| compound | symmetry | functional | remark | computed energy band gap [eV] | experimental value |
|---|---|---|---|---|---|
| Bi1 Br4 Li1 | #13 | G0W0 with spin-orbit coupling | - | 3.38 | - |
| spinel ZnIn2O4 | #227 | DD-r2SCANH with spin-orbit coupling | - | 3.92 | - |
| AcH3 | Fm-3m | HSE06 | - | 1.26 | - |
| Sc3Sb2S | P-3m1 | r²SCAN | - | 0.00 | - |
| chalcopyrite CuInS2 | - | HSE06 | - | 1.22 | band gap 1.53 eV (bulk) |
| Hg3Te2Se | Imm2 | r2SCAN+rVV10 | - | 0.00 | - |
| Ge1 N4 Sn1 Zn2 | #31 | DD-r2SCANH with spin-orbit coupling | - | 2.17 | - |
| Cu1 P1 S1 | #62 | HSE06 | - | 0.55 | - |
| Na1 Nd1 O2 | #166 | HSE06 | 4f levels left out | 5.56 | - |
| Ca7 Li1 O48 Pt24 | #65 | HSE06 | - | 0.00 | - |
| Ba3 O5 Sc2 Te1 | #123 | G0W0 with spin-orbit coupling | - | 3.20 | - |
| Pb2GeS4 | P21/c | an optimally tuned hybrid with spin-orbit coupling | - | 2.73 | band gap 2.29 eV (α, monoclinic) |
| β-Sr2SiO4 | P21/c | HSE06 | - | 6.44 | - |
| Ba1 In1 Nb1 O6 Sr1 | #216 | HSE06 | - | 5.18 | - |
| Ba1 Te4 Tm2 | #62 | HSE06 | 4f levels left out | 1.35 | - |
| Ag6 O8 S1 Si1 | #141 | r2SCANh | - | 0.80 | - |